Calculations on WSi2N4 (space group R3m, No. 160) with DFT (r2SCAN) yield an E_f of -1.08 eV atom⁻¹. Calculations on CaCdMn11Al7Si11O44(AsO4) (space group P1, No. 1) with r²SCAN+U yield an E_f of -2.81 eV atom⁻¹. With DFT (r2SCAN), we obtain for ZnAlSbTe (space group P222_1, No. 17) an E_f of -0.38 eV atom⁻¹. With DFT (r2SCAN), we obtain for Nd15Al16O48 (space group R32) an E_f of -3.45 eV atom⁻¹. With DFT (r2SCAN), we obtain for K11Pt4(HSO3)4(SO3)4Br2Cl7 (space group P1, No. 1) an E_f of -1.53 eV atom⁻¹. Calculations on TiTa2W5Hg (space group Cmcm, No. 63) with DFT (r2SCAN) yield an E_f of -0.07 eV atom⁻¹. Calculations on Co2Ni3Zn2Ga2Ge2 (space group Immm, No. 71) with DFT (r2SCAN) yield an E_f of -0.19 eV atom⁻¹. With HSE06+D3, we obtain for TiBrCl (space group R3m, No. 160) an E_f of -1.62 eV atom⁻¹. Calculations on Ca2TaO4 (space group Pbca, No. 61) with DFT (r2SCAN) yield an E_f of -3.08 eV atom⁻¹. Calculations on Co2ZnGa4Ge (space group Cmm2, No. 35) with r²SCAN+rVV10 yield an E_f of -0.13 eV atom⁻¹. Calculations on Ni4Ga3Ge4 (space group R3m, No. 160) with DFT (r2SCAN) yield an E_f of -0.24 eV atom⁻¹. With DFT (r2SCAN), we obtain for LiAc2AgO4 (space group P-1, No. 2) an E_f of -2.63 eV atom⁻¹.